{"formula": "Cd2SSe", "sg": "No. 156", "xc": "DFT (PBEsol)", "electron band mass [m_0]": 0.08}
{"formula": "Sn2Cu3Ni3", "sg": "No. 25", "xc": "MACE-MPA-0 (machine-learned potential)", "average volume per atom [Å³ per atom]": 13.6}